Calculated properties

copper americium selenide CuAmSe2 (#156) / r2SCAN / states at the Fermi level per eV per atom of its element (Cu 3d) 0.18 / states at the Fermi level per eV per atom of its element (Am 6d) 0.13 / states at the Fermi level per eV per atom of its element (Am 5f) 1.81 / states at the Fermi level per eV per atom of its element (Se 4p) 0.33
In1 Sb2 Se1 (#8) / r²SCAN+rVV10 / absorption of a small sphere in water (400 to 700 nm) 11 μm²/μm³ / absorption of a small sphere in water (700 to 1350 nm) 3.7 μm²/μm³
H2 P1 S1 U2 (#164) / r2SCAN / unscreened plasma energy of free electrons 0.87 eV / least unscreened plasma energy over polarisations 0.37 eV / lowest plasmon 18.05 eV / sunlight absorbed by an opaque piece 67 % / daylight through a 10 nm film 57 % / width of hyperbolic range 0.00 eV
Cs3Ca2I2Br5 (I4/mmm) / r²SCAN+rVV10 / bulk over shear modulus 2.32 / longitudinal sound speed 2.75 km/s / transverse sound speed 1.44 km/s / mean sound speed 1.61 km/s / Debye temperature 140 K / minimum lattice thermal conductivity 0.27 W/(m K)
potassium thallium cobalt iodide KTlCoI4 (#11) / r²SCAN+U+rVV10 / electrons per atom (filled shells, K 3p) 6.0 / band centre from the valence band top (filled shells, K 3p) -12.79 eV / electrons per atom (filled shells, Tl 6s) 2.0 / band centre from the valence band top (filled shells, Tl 6s) -3.83 eV / electrons per atom (filled shells, Tl 6p) 0.9 / electrons per atom (filled shells, Co 3d) 7.4
intermetallic La6PtZn5 (#65) / r2SCAN / interband ε2 (3 eV) 7.6 / interband ε2 (5 eV) 8.8
cesium thorium tin telluride Cs2ThSnTe4 (#10) / r²SCAN+rVV10 / electrons per atom (filled shells, Cs 5p) 6.0 / band centre from the valence band top (filled shells, Cs 5p) -9.04 eV / electrons per atom (filled shells, Th 6d) 2.4 / electrons per atom (filled shells, Th 5f) 0.6 / band centre from the valence band top (filled shells, Th 5f) -1.35 eV / electrons per atom (filled shells, Sn 5s) 1.9
intermetallic BaMgAu4Ga2 (#166) / r2SCAN / unscreened plasma energy of free electrons 5.54 eV / least unscreened plasma energy over polarisations 2.61 eV / lowest plasmon 10.20 eV / plasmonic quality −ε1/ε2 at 633 nm 0.42 / sunlight absorbed by an opaque piece 30 % / daylight through a 10 nm film 25 %
Ag2Mg(CO3)2 (C2/m) / r2SCAN / distance to the next valence band 0.01 eV
potassium silver iron fluoride K2AgFeF6 (#225) / r²SCAN+U / nearest neighbours (Fe–F) 1.93 Å / nearest neighbours (Ag–F) 2.35 Å / nearest neighbours (K–F) 3.04 Å
intermetallic Ti2RuGa2 (#127) / r2SCAN (remark: metallic, and in good metals electrons carry most of the heat) / bulk over shear modulus 1.63 / longitudinal sound speed 6.30 km/s / transverse sound speed 3.66 km/s / mean sound speed 4.06 km/s / Debye temperature 490 K / minimum lattice thermal conductivity 1.2 W/(m K)
barium tin telluride Ba2SnTe4 (#14) / r²SCAN+rVV10 / field gradient Vzz (Sn) -2.55 ×10²¹ V/m² / field gradient's asymmetry (Sn) 0.97
ordered BaSe0.75S0.25 (#47) / r²SCAN+rVV10 / electron mass (along b) 0.42 m_e / electron mass (along a) 0.43 m_e / electron mass (along c) 0.44 m_e
MgCrCl4 (C2/c) / r²SCAN+U+rVV10 / formation energy -1.7 eV/atom
calcium copper ruthenium oxide Ca2CuRuO6 (#14) / r2SCAN / mean electron effective mass 3.20 m_e
LaAu4Ge2 (P42/mnm) / r2SCAN / electrons per atom (filled shells, Ge 4s) 1.5 / band centre from the Fermi level (filled shells, Ge 4s) -8.85 eV / electrons per atom (filled shells, Ge 4p) 3.1 / band centre from the Fermi level (filled shells, Ge 4p) -3.46 eV
intermetallic Sc3Ti4 (#176) / r2SCAN / formation energy 0.1 eV/atom
intermetallic Ba8RhAg2 (#12) / r²SCAN+rVV10 / states at the Fermi level 0.70 per eV per atom
Hg1 K2 Po4 Sn1 (#121) / r²SCAN+rVV10 / electron mass (in the ab plane) 0.18 m_e / electron mass (along c) 0.21 m_e
iron gallium carbide Fe3GaC (#166) / r2SCAN / formation energy 0.0 eV/atom
C2H2CdClN3 (#15) / r²SCAN+rVV10 / electron mass (at 4° from the normal to the bc plane) 0.52 m_e / electron mass (at 4° from c) 0.68 m_e / electron mass (along b) 0.72 m_e
titanium molybdenum gallium carbide TiMoGaC (#187) / r2SCAN / states at the Fermi level 0.48 per eV per atom
strontium silver telluride SrAg2Te2 (#62) / r²SCAN+rVV10 / energy above hull 44 meV/atom / cohesive energy 3.48 eV/atom / density 6.55 g/cm³ / formation energy with spin-orbit coupling -0.814 eV/atom
SrVF5 (C2/c) / HSE06 / calculated band gap 3.7 eV